According to PBEsol, tetragonal K2TeCl4I2 in I4/m, #87 has a formation enthalpy of -1.18 eV/atom.
At the r2SCAN level, HfFeCoSi in P4222 (remark: doubtful: it includes the strain energy of another functional's geometry) shows a formation enthalpy of -0.27 eV/atom.